Simulation summary

diamond-cubic germanium (Fd-3m, #227), vanadium interstitial, total spin moment of 3 μB in the +2 charge state and 4 μB in the +1 charge state; HSE06; mass-weighted displacement ΔQ between the charge states (+2/+1) 0.70 amu^½ Å; largest displacement of an atom between the charge states (+2/+1) 0.02 Å
amorphous Ta2O5 film surface with an areal OH density of 4.7/nm², reaction O-H* + hexyne → O-(hexyne·H)* (hexyne = 3-hexyne), lateral cell area 1.27 nm², under 10 Pa of gas; transition-state theory on r²SCAN+rVV10 (remark: this method missed its lab check on sticking probabilities; a lower path may exist; one patch of a glass that a learned potential made; the saddle may be that of another motion; the slab has a lower form); Arrhenius activation energy of the reaction from the adsorbed state (250 °C) 1.42 eV; log10 of the prefactor of the reaction from the adsorbed state in s⁻¹ (250 °C) 11.5; log10 of the rate constant of the reaction from the adsorbed state in s⁻¹ (250 °C) -2.1; log10 of the reverse rate constant in s⁻¹ (250 °C) -7.6; log10 of the reaction probability per collision (250 °C) -10.7
C2H5⁻ formation by electron attachment to gas-phase C2H5Br with loss of a neutral bromine atom, parent molecule: bromoethane; PBE0-D3(BJ)//ωB97X-D3(BJ) (remark: not checked against measurements); thermochemical threshold energy at 0 K 3.32 eV
SiH2F2 on δ-Ni2Si(100), Ni-terminated, in the b < a < c axis setting; rev-vdW-DF2; zero-point energy change on adsorption -0.03 eV; net Bader charge on the adsorbate -0.07 e; work function change on adsorption (one adsorbate per 1.05 nm²) 0.63 eV; highest harmonic wavenumber of the adsorbate 1803 cm-1
AsH3 on clean C54-TiSi2(001), 0.64 intact molecules per nm²; optB88-vdW (remark: the thin slab distorts; the surface is metastable, as it has a lower form; at best metastable, as a reacted form is lower in r2SCAN+rVV10); shortest bond from adsorbate As to surface Ti 2.70 Å
elementary step AlH(CH3)Cl* → Al(CH3)Cl* + H* at the Al/Ir-terminated (110) surface of IrAl; optB88-vdW//rev-vdW-DF2 (remark: this method puts whole depositions too far uphill; a bond is so stretched that an adsorbate may be little more than its pieces); reaction energy (each species adsorbed separately) 0.04 eV
O vacancy in amorphous In–Ga–Zn–O with a cation ratio In:Ga:Zn of 10:1:1, average over sites; HISS (remark: a learned potential made the glass; leaves out levels buried in the valence band, so may be too shallow; some of its traps are shallow in r2SCAN, and may ionise in a larger cell); filled Kohn-Sham defect level relative to the conduction band minimum (charge 0) -1.32 eV
low-density amorphous structure of InGaZnO4 at 5.24 grams per cubic centimetre, O atom (bonded to 1 Ga and 2 Zn; 2.86 Å from the defect) at interstitial H (charge +1; as a hydroxyl; nearest metals Ga at 2.3 Å, Zn at 2.6 Å, Zn at 2.8 Å, Ga at 3.3 Å and In at 3.5 Å); LAK on r²SCAN geometries (remark: such values missed their lab check; a learned potential made the glass); quadrupole coupling C_Q of ¹⁷O 5.16 MHz
electron attachment to an isolated SiCl(OH)2 molecule with dissociation into neutral SiCl(OH) and the OH⁻ anion; r²SCAN-D4//ωB97X-D3(BJ) (remark: not checked against measurements); thermochemical threshold energy at 0 K 2.03 eV
otherwise H-covered Si(001)-2×1, reaction SiHCl3(g) → SiHCl2* + Cl* (dissociative adsorption; SiHCl2 goes to the As atom and Cl to the Si atom) at the two atoms of one dimer (bare Si and bare As), 2.36 nm² cell; r²SCAN+rVV10 (remark: this method missed its lab check on barriers); activation barrier (from the adsorbed state) 0.94 eV; transition-state energy (relative to the separated reactants) 0.61 eV; reverse barrier 0.98 eV; overall barrier (largest rise from any state to a later one) 0.94 eV
V_Si defect near SiO2-covered Si(001) (model 3), Si side of interface 2, depth 4.8 Å, site with 4 Si neighbors, E_F = E_VBM of Si, Si reference; HISS (remark: one site in one model; a nearby site is lower; a lower state of another sort isn't counted; not converged with the cell's size; not checked against measurements); formation energy (charge +1) 3.66 eV
MgO(100), initially unterminated, after 2.8 O/nm² were exchanged for 2 F each, 1.41 nm² supercell; r²SCAN+rVV10 (remark: a rebuilt layer, which a real surface needn't reach; from a provisional projection); mean ICOHP of the intact back bonds to O before the modification (surface Mg bonded to 1 F of the added atoms) -1.39 eV; mean ICOHP of the intact back bonds to O after the modification (surface Mg bonded to 1 F of the added atoms) -1.45 eV
hydrolytic Si–O cleavage facilitated by aqueous F⁻ in a Si(OH)3-OSiH3 cluster representing SiO2, associative pathway, 3 additional explicit waters, etchant concentration 1 mol/L; LC-ωPBE-D3(BJ)/SMD//B3LYP-D4 (remark: this method missed its lab check; the change with temperature is unreliable); log10 of the Eyring rate per bond in s⁻¹ (80 °C, 1 mol/L of etchant) 0.1
amorphous HfO2 with 6.7 OH per nm², butanoic acid adsorbed, 1.19 nm² cell; transition-state theory on ωB97M-V//r²SCAN+rVV10 (remark: not checked against measurements; one patch of a glass that a learned potential made); Arrhenius activation energy of molecular desorption (250 °C) 1.54 eV; log10 of the rate constant of molecular desorption in s⁻¹ (150 °C) 0.0; log10 of the rate constant of molecular desorption in s⁻¹ (250 °C) 3.6; log10 of the rate constant of molecular desorption in s⁻¹ (350 °C) 6.0; log10 of the rate constant of molecular desorption in s⁻¹ (450 °C) 7.6
gaseous ZnEt(nBu), name: butyl(ethyl)zinc; ωB97M-V//ωB97X-D3(BJ); C 2p share of the orbital emptied by vertical ionization 80 %; H 1s share of the orbital emptied by vertical ionization 11 %; C 2s share of the orbital emptied by vertical ionization 5 %; share of the orbital emptied by vertical ionization that lies outside the free atoms' occupied shells 4 %; root-mean-square radius of the orbital emptied by vertical ionization 2.3 Å
polar orthorhombic (Pca2_1) HfO2, Mo on 6.25% of cation sites, compensating cation vacancies on 3.12% of cation sites, zero external stress, random alloy modelled by one Hf29Mo2O64 SQS; PBEsol (remark: not checked against measurements); lattice constant a 5.233 Å; lattice constant b 4.998 Å; lattice constant c 5.032 Å
Σ13 (0001) twist grain boundary in hcp Ru; r2SCAN; radius of the largest interstitial hole, to the nearest nucleus 1.93 Å
gas-phase reaction TeHBr → Te + HBr; CCSD(T)//PBE0-D3(BJ) (remark: not checked against measurements; spin-orbit coupling is treated only roughly); reaction enthalpy at 298 K 107.8 kJ/mol
beta-silicon nitride, Si_{N}-V_{N} complex, at N sites with 3 Si neighbors (average 1.74 Å) and 3 Si neighbors (average 1.74 Å), spin moment 1 μB in the -1 charge state and 0 μB in the -2 charge state; HSE06 (remark: one charge is never the lowest (negative U); such energies were too low in their lab check); vertical emission energy if radiative (electron capture at charge -1) 1.43 eV; vertical photoionization energy (electron release from charge -2) 2.95 eV; vertical emission energy if radiative (hole capture at charge -2) 2.82 eV; vertical photoionization energy (hole release from charge -1) 4.33 eV
an O vacancy near the interface of amorphous HfO2 on monolayer WS2, 1.1 Å into the amorphous HfO2 from interface 1, at a site bonded to 2 Hf, Fermi level at the VBM of monolayer WS2, against O2 molecules; HISS (remark: one site in one model; not checked against measurements); formation energy (charge +1) 3.40 eV
Mo(NtBu)2(NMe2)2 adsorbed on amorphous SiO2 with 4.1 Si-CH3 per nm², 0.34 intact molecules per nm²; r²SCAN+rVV10 (remark: one small patch, and a learned potential made the glass); deformation energy of the surface 0.02 eV; deformation energy of the adsorbate 0.03 eV; interaction energy of the deformed adsorbate and surface -0.89 eV; nonlocal dispersion term of the adsorption energy -0.64 eV
cubic Rh (rhodium) (Fm-3m, #225), substitutional In on the Rh site at the maximum of the generalized stacking fault energy (GSFE) curve for 1/6[11-2] slip on the (111) plane; PBEsol on r²SCAN geometries (remark: not checked against measurements); segregation energy (on the site nearest the fault plane, negative if bound) -0.200 eV
bond scission in COOH* to give CO* and OH* on NiSi(010) with a mixed Ni–Si termination (axis convention b < a < c); rev-vdW-DF2 (remark: not checked against measurements); reaction energy (each species adsorbed separately) -0.65 eV
gas-phase dissociation Cu(acac)(N2) → Cu(acac) + N2, acac: acetylacetonato; PBE0-D3(BJ)//ωB97X-D3(BJ) (remark: not checked against measurements); bond dissociation energy at 0 K 0.83 eV
dissociation of adsorbed CH3CH2I into adsorbed C2H5 and I on Ir(111); r²SCAN+rVV10//rev-vdW-DF2 (remark: not checked against measurements); reaction energy (each species adsorbed separately) -1.45 eV
bixbyite indium oxide, P_{O}, charge state +1, off-center P, free-carrier scattering neglected, defect concentration 1×10²⁰ cm⁻³; PBEsol (partly with r²SCAN force constants) + T-matrix and Boltzmann transport (remark: the same calculation in r2SCAN missed its lab check on dopants that give free carriers; the defect's scattering is probably a little low); lattice thermal conductivity at 200 K 14.1 W/(m K); lattice thermal conductivity at 400 K 7.39 W/(m K); lattice thermal conductivity at 600 K 5.26 W/(m K)
Mo(100) with one Mo atom 1.4 Å below the surface replaced by Zn; RPBE on rescaled rev-vdW-DF2 geometries (remark: the same calculation in rev-vdW-DF2 missed its lab check on pure metals); substitution energy (Zn taken from solid Zn, Mo returned to solid Mo) 0.94 eV; segregation energy (from the like site 4.6 Å deep, negative if this site is favored) 0.05 eV
W_Ru in a-Ru72B28, average over sites; r2SCAN (remark: not checked against measurements; a learned potential made the glass); substitution energy (against bulk W and bulk Ru) -0.24 eV
the aqueous cleavage of the Hf-N bond of Hf(OH)3-NHHf(OH)3 (a cluster model of the oxidised surface of a nitride of Hf) by water, 3 further explicit waters, in pure water, hydrolysis; ωB97M-V/SMD//B3LYP-D4 (remark: this method missed its lab check; the change with temperature is unreliable; the metal has fewer neighbors than in many solids, so may react far more easily than its film; the metal may hold too few waters; ωB97M-V's barriers on metals are below measured ones; forms with a further bridge, which can be much lower, were left out); Gibbs energy barrier at 80 °C (largest rise from the reactants or any minimum reached first) 49.5 kJ/mol; log10 of the Eyring rate per bond in s⁻¹ (80 °C, in pure water) 5.5; Gibbs energy barrier at 160 °C (largest rise from the reactants or any minimum reached first) 48.9 kJ/mol; log10 of the Eyring rate per bond in s⁻¹ (160 °C, in pure water) 7.1
wurtzite AlN co-doped with Ca (25% of cation sites) and Ti (25% of cation sites), cell and ions relaxed to zero stress, one Al24Ca12Ti12N48 SQS cell, single ferroelectric domain; LDA (remark: not checked against measurements); piezoelectric constant e33 2.07 C/m²; piezoelectric constant e31 -0.60 C/m²; piezoelectric constant e15 -0.31 C/m²; piezoelectric constant e31,f of a clamped film -2.00 C/m²
the aqueous cleavage of the Si-N bond of Si(NH2)2(OH)-NHSiH3 (a cluster model of silicon nitride) by HF, 3 further explicit waters, etchant at 1 mol/L, associative path; r²SCAN-D4/SMD//B3LYP-D4 (remark: this method missed its lab check); Gibbs energy of the fourth transition state relative to the separated reactants (Si-F forms, 25 °C) -17.8 kJ/mol; Gibbs energy of the fourth intermediate relative to the separated reactants (adduct, 25 °C) -67.6 kJ/mol; Gibbs energy of the fifth intermediate relative to the separated reactants (adduct, 25 °C) -30.8 kJ/mol; Gibbs energy of the sixth transition state relative to the separated reactants (H transfer, 25 °C) -28.9 kJ/mol; Gibbs energy of the sixth intermediate relative to the separated reactants (adduct, 25 °C) -24.6 kJ/mol; Gibbs energy of the product complex relative to the separated reactants (25 °C) -94.6 kJ/mol
bare Co(0001) surface, reaction MoCp2H2 → C10H11Mo* + H* (by C-H scission; MoCp2H2 = bis(cyclopentadienyl)dihydridomolybdenum), lateral cell area 0.84 nm², under 10 Pa of gas; transition-state theory on r²SCAN+rVV10 (remark: this method missed its lab check on sticking probabilities; a higher saddle may lie on the way; crowded by its periodic images; the adsorbed molecule has a nearly broken bond; with estimated vibrations); log10 of the prefactor of the reaction from the adsorbed state in s⁻¹ (250 °C) 12.9; log10 of the rate constant of the reaction from the adsorbed state in s⁻¹ (250 °C) 9.9